{"compound": "SiH(CH3)3* → SiH(CH3)2* + CH3* on Ir(111) precovered with 7.8 Cl atoms/nm²", "system": "slab area 1.03 × 10⁻¹⁴ cm² per cell", "method": "harmonic transition-state theory on rev-vdW-DF2", "remark": "this method missed its lab check on clean surfaces' barriers; the saddle has no imaginary mode on a rigid slab; the layer rearranges into a higher form than its reference, and a lower one may exist; the search may have missed a lower arrangement of the layer; the saddle is mainly another motion than the bond's breaking; may be too fast, as any rise to the separated fragments isn't counted", "log10 of the rate constant of the forward reaction in s⁻¹ at 200 °C": -17.3, "log10 of the rate constant of the forward reaction in s⁻¹ at 300 °C": -12.5, "log10 of the rate constant of the forward reaction in s⁻¹ at 400 °C": -9.1, "log10 of the reactive sticking coefficient at 300 °C, neglecting site blocking by the layer": -25.6}
{"compound": "reaction (Cp)* → CHCHCHCHCH* on Si-terminated Mo5Si3(110)", "method": "harmonic transition-state theory on RPBE//rev-vdW-DF2", "log10 of the rate constant of the forward reaction in s⁻¹ at 200 °C": 4.8, "log10 of the rate constant of the forward reaction in s⁻¹ at 300 °C": 6.2, "log10 of the rate constant of the forward reaction in s⁻¹ at 400 °C": 7.3, "log10(k_−1/s⁻¹), reverse step, T = 300 °C": 6.0}
{"compound": "reaction Rh(MeCp)(chd)* → Rh(cyclo[CH2CHCHCHCHCH])(MeCp)* + H* on Rh(211)", "system": "chd: 1,3-cyclohexadiene", "method": "harmonic transition-state theory on r2SCAN+rVV10//rev-vdW-DF2", "remark": "the same calculation in rev-vdW-DF2 missed its lab check on barriers; an adsorbate's ring lies on the surface, and has nearly left its metal; DFT didn't follow the whole path; the slab's lower magnetic state isn't used", "log10 of the rate constant of the forward reaction in s⁻¹ at 200 °C": 11.9, "log10 of the rate constant of the forward reaction in s⁻¹ at 300 °C": 12.1, "log10 of the rate constant of the forward reaction in s⁻¹ at 400 °C": 12.2}
{"compound": "Al–CH3CH(CH2)CH3 bond scission in adsorbed Al(CH3CH(CH2)CH3)2(EtCp) giving Al(CH3CH(CH2)CH3)(EtCp)* + CH3CH(CH2)CH3* on CoAl(110) with mixed Al/Co termination", "method": "harmonic transition-state theory on r2SCAN+rVV10//rev-vdW-DF2", "remark": "the same calculation in rev-vdW-DF2 missed its lab check on barriers; the program warned about an electronic state; an adsorbate's ring lies on the surface, and has nearly left its metal; the slab's lower magnetic state isn't used", "log10 of the rate constant of the forward reaction in s⁻¹ at 200 °C": 9.6, "log10 of the rate constant of the forward reaction in s⁻¹ at 300 °C": 10.1, "log10 of the rate constant of the forward reaction in s⁻¹ at 400 °C": 10.5, "300 °C reverse rate constant per site at unit coverages, log10(k/s⁻¹)": 3.9}
{"compound": "reaction N2H4* → 2 NH2* on Ru(0001) precovered with 1.3 dmbd per nm²", "system": "1.59 nm² cell, dmbd: 2,3-dimethylbutadiene", "method": "harmonic transition-state theory on RPBE//rev-vdW-DF2", "log10 of the rate constant of the forward reaction in s⁻¹ at 200 °C": 9.5, "log10 of the rate constant of the forward reaction in s⁻¹ at 300 °C": 10.1, "log10 of the rate constant of the forward reaction in s⁻¹ at 400 °C": 10.6, "300 °C reverse rate constant per site at unit coverages, log10(k/s⁻¹)": -4.7}
{"compound": "reaction Cu(P(CH3)3)(Cp)* → Cu(Cp)* + P(CH3)3* on Cu(111)", "method": "harmonic transition-state theory on rev-vdW-DF2", "remark": "this method missed its lab check on barriers", "log10 of the rate constant of the forward reaction in s⁻¹ at 200 °C": 7.3, "log10 of the rate constant of the forward reaction in s⁻¹ at 300 °C": 8.1, "log10 of the rate constant of the forward reaction in s⁻¹ at 400 °C": 8.7, "300 °C reverse rate constant per site at unit coverages, log10(k/s⁻¹)": 6.3, "log10 of the reaction probability per gas-surface collision at 300 °C": 0.0}
{"compound": "reaction Co(acac)3* → Co(acac)2* + acac* on Si-terminated CoSi2(111) precovered with 16.1 Si per nm²", "system": "1.49 nm² cell, acac: acetylacetonate", "method": "harmonic transition-state theory on rev-vdW-DF2", "remark": "this method missed its lab check on clean surfaces' barriers; the barrier may be far too high, as the path may not begin at the reactant's lowest pose; DFT didn't follow the whole path; may be too fast, as any rise to the separated fragments isn't counted", "log10 of the rate constant of the forward reaction in s⁻¹ at 200 °C": -3.2, "log10 of the rate constant of the forward reaction in s⁻¹ at 300 °C": 0.2, "log10 of the rate constant of the forward reaction in s⁻¹ at 400 °C": 2.5, "log10 of the reaction probability per gas-surface collision at 300 °C": -7.4}
{"compound": "reaction SiIOCH3* → SiOCH3* + I* on Si-terminated ZrSi2(021) (axes c < a < b)", "method": "harmonic transition-state theory on rev-vdW-DF2", "remark": "this method missed its lab check on barriers", "log10 of the rate constant of the forward reaction in s⁻¹ at 200 °C": 10.6, "log10 of the rate constant of the forward reaction in s⁻¹ at 300 °C": 11.0, "log10 of the rate constant of the forward reaction in s⁻¹ at 400 °C": 11.2, "300 °C reverse rate constant per site at unit coverages, log10(k/s⁻¹)": 2.7}
{"compound": "the reaction Mo(acac)2* + O* → Mo(acac)* + CH3C(O)2CHC(CH3)O* on Mo(111)", "system": "acac: acetylacetonate", "method": "harmonic transition-state theory on optB88-vdW//rev-vdW-DF2", "remark": "the same calculation in rev-vdW-DF2 missed its lab check on barriers", "200 °C forward rate constant per site at unit coverages, log10(k/s⁻¹)": -2.3, "300 °C forward rate constant per site at unit coverages, log10(k/s⁻¹)": 0.4, "400 °C forward rate constant per site at unit coverages, log10(k/s⁻¹)": 2.2, "300 °C reverse rate constant per site at unit coverages, log10(k/s⁻¹)": 6.2}
{"compound": "reaction Al(N(CH3)2)(EtCp)* → Al(EtCp)* + N(CH3)2* on Al-terminated Ni2Al3(10-11)", "method": "harmonic transition-state theory on RPBE//rev-vdW-DF2", "log10 of the rate constant of the forward reaction in s⁻¹ at 200 °C": 6.9, "log10 of the rate constant of the forward reaction in s⁻¹ at 300 °C": 8.0, "log10 of the rate constant of the forward reaction in s⁻¹ at 400 °C": 8.8, "300 °C reverse rate constant per site at unit coverages, log10(k/s⁻¹)": 1.2}
{"compound": "reaction Al(CH3CH(CH2)CH3)3* → Al(CH3CH(CH2)CH3)2* + CH3CH(CH2)CH3* on Al-terminated RuAl(100) precovered with 1.9 Me-amd per nm²", "system": "1.61 nm² cell, Me-amd: N,N'-dimethylacetamidinate", "method": "harmonic transition-state theory on r2SCAN+rVV10//rev-vdW-DF2", "remark": "the same calculation in rev-vdW-DF2 missed its lab check on clean surfaces' barriers; the barrier may be far too high, as the path may not begin at the reactant's lowest pose; the saddle has no imaginary mode on a rigid slab; may be too fast, as any rise to the separated fragments isn't counted", "log10 of the rate constant of the forward reaction in s⁻¹ at 200 °C": 5.3, "log10 of the rate constant of the forward reaction in s⁻¹ at 300 °C": 6.7, "log10 of the rate constant of the forward reaction in s⁻¹ at 400 °C": 7.8}
{"compound": "the reaction H2O* → OH* + H* on Si-terminated PtSi(011) (axes b < a < c) precovered with 15.8 Si per nm²", "system": "1.58 nm² cell", "method": "harmonic transition-state theory on r2SCAN+rVV10//rev-vdW-DF2", "remark": "the same calculation in rev-vdW-DF2 missed its lab check on clean surfaces' barriers; the surface itself rearranges; the search may have missed a lower arrangement of the layer", "log10 of the rate constant of the forward reaction in s⁻¹ at 200 °C": 13.0, "log10 of the rate constant of the forward reaction in s⁻¹ at 300 °C": 13.1, "log10 of the rate constant of the forward reaction in s⁻¹ at 400 °C": 13.0, "log10 of the reaction probability per gas-surface collision at 300 °C": -0.6}